DFT results

formula & method & remark & interstitial H migration energy along [1-100] [eV] & interstitial H migration energy along [22-4-3] [eV] \\
\hline
H grain-boundary diffusion in the (11-24)[1-100] symmetric tilt GB of HCP Ru & GGA-PBEsol & the same calculation in r2SCAN missed its lab check & 0.84 & 0.73 \\